Calculated properties

Within HSEsol, a (010) film of Ba2InPbP (about 10 Å thick (on the ordered crystal's own axes)) (remark: doubtful: this k-mesh is coarse for a metal) is found to have a valence band maximum below the vacuum level of 3.45 eV.
BiF3(100) surface [Pnma] (slab thickness = 13.0 Å) was studied in r²SCAN+D4, where its valence band maximum below the vacuum level equals 7.58 eV.
NiBiO4(110) surface [I41md] (slab thickness = 7.1 Å) was studied in r2SCAN, where its valence band maximum below the vacuum level equals 6.93 eV.
Within r²SCAN+D3(BJ)-ATM, Ca2ScOsO6(010) surface [P21/c] (slab thickness = 5.6 Å) (remark: not the ground state) is found to have a valence band maximum below the vacuum level of 4.63 eV.
SrMg2P2(11-20) surface [P-3m1] (slab thickness = 12.8 Å) was studied in HSE06, where its valence band maximum below the vacuum level equals 4.70 eV.
Within r2SCAN, MgCu2Se2(11-20) surface [R-3m] (slab thickness = 3.9 Å) is found to have a valence band maximum below the vacuum level of 5.17 eV.
Within HSE06, Cd6Se5Te(10-10) surface [P31m] (slab thickness = 19.6 Å) is found to have a valence band maximum below the vacuum level of 6.13 eV.
Within rVV10, a two-dimensional structure of Hf2ZrS4Te2 [C2/m] (1-layer-thick film) is found to have a valence band maximum below the vacuum level of 5.09 eV.
The (010) surface of Mg2CdO3 [Cc] (5.0 Å film) was studied in r2SCAN, where its valence band maximum below the vacuum level equals 5.52 eV.
A two-dimensional structure of Hf5Se6Te4 was studied in r2SCAN, where its valence band maximum below the vacuum level equals 5.10 eV.
Within PBEsol, Fr2Ni3S4(110) surface [Fmmm] (slab thickness = 5.1 Å) is found to have a valence band maximum below the vacuum level of 3.02 eV.
A two-dimensional structure of TlAu3O6 [C2/m] (2 monolayers) was studied in MS-B86bl, where its valence band maximum below the vacuum level equals 6.41 eV.